DFT results

TaNb₃N₄ (Pmm2, #25) | PET-OMat-S (machine-learned potential) | modulus of rigidity (Hill average): 216.9 GPa | modulus of elasticity (Hill average): 532.2 GPa | Poisson's ratio (Voigt–Reuss–Hill average): 0.227 | longitudinal wave velocity of the polycrystalline aggregate: 7.967 km/s | polycrystalline transverse sound velocity: 4.737 km/s | elastic Debye temperature θ_D: 700.6 K
Ga3Li (R-3m), under -1.6% of biaxial strain in the (111) plane | PBE | DOS near E_F (about ±0.4 eV): 0.343 states/eV per atom